Calculated properties

crystal  symmetry  case  method  remark  electron work function [eV]
(110)-oriented TiNb₂Mo₃ surface  P4/mmm  4.5 Å film  HSE03  -  4.49
(110)-oriented TiMnRuSn surface  F-43m  6.5 Å film  PBEsol  -  4.48
HfTeSe₄  -  Cl_Se defect (next to 2 Hf and 1 Te) in a sheet, 1 in 24  optPBE-vdW  doubtful  4.70
Nb2WS4Se2  -  sheet  PBEsol  doubtful  5.93
(010)-oriented ScPdAu₄ surface  C2/m  8.6 Å film  r2SCAN+D3(BJ)-ATM  -  4.87
CoPd3  P4/mmm  (110) surface, 5.7 Å film  PBEsol  -  5.02
(11-20)-oriented InGa₂B₂Sb₅ surface  R3m  6.1 Å film  optPBE-vdW  -  4.25
(110)-oriented MnFe₃PtNi₃ surface  P4mm  9.2 Å film  r2SCAN  -  4.59
Sc5ZrP6  C2/m  (010) surface, 16.7 Å film  r2SCAN+SOC  -  3.89
Hf₂S₃Te  -  Sb_Te defect in a sheet, 1 in 6  r2SCAN+SOC  -  5.18
(110)-oriented Sc₅AuAl₄ surface  P4/mmm  9.5 Å film  HSEsol  -  3.65
Zr3C  R-3m  (11-20) surface, 6.5 Å film  LDA  -  3.40